DFT results

Compound  Space group  Case  Theory  Lowest optical phonon at the zone centre (negative if imaginary) [cm⁻¹]
InAlPAs  Pmm2  +1.5% uniaxial strain along [001]  GFN1-xTB (tight binding)  11.57